Calculated properties

Bi1 Sb1 Te5 [Cm]
functional: LDA (VWN)
calculated lowest direct bandgap: 0.312 eV

As1 La1 Zn1 [P6₃/mmc]
functional: WC
N(E) within ~0.2 eV of EF: 0.346 states/eV per atom